First-principles data

rhombohedral Hf₂RhAl₃ [R3̄m] was studied in DFT (PBEsol), where its bulk modulus equals 150 GPa.

Neutral Yᵢ in monoclinic Y₂CuSe [P2₁/m] (32-atom supercell) was studied in DFT (PBEsol), where its density of states within about 0.4 eV of the Fermi level equals 0.633 states/eV per atom.

Within HSE06 hybrid DFT, a (110)-cut slab of ZrAg₄ (thickness ≈ 14 Å, indexed as {210} in the underlying cubic cell, Au substituted for the outermost Ag) is found to have a work function of 4.79 eV.

Within r²SCAN+rVV10, Mn_Al in B1 aluminum nitride (1-in-16 replacement) is found to have a net spin moment of the cell of 4 μB and a largest spin moment on one atom of 3.510 μB.

Within DD-RSH-CAM, MgAl2O4 spinel [Fd-3m] is found to have a computed widest gap near the Fermi level of 9.500 eV and a computed gap between filled and empty levels of 9.500 eV.

Within DFT (PBEsol), Li_Cu in tetragonal La₂Pd₃CuAl₄ [P4̄m2] (1-in-4 replacement) is found to have a density of states within about 0.4 eV of the Fermi level of 0.709 states/eV per atom.

Within HSE12s, a monoclinic InGaTe₃(010) slab [Cc] (d_slab = 12.8 Å) is found to have a computed smallest direct gap of 1.594 eV.

triclinic Pt₃Pd₃S₁₁Cl [P1] (pair in the far arrangement) was studied in PBE0, where its computed widest gap near the Fermi level equals 0.944 eV and its computed gap between filled and empty levels equals 0.421 eV.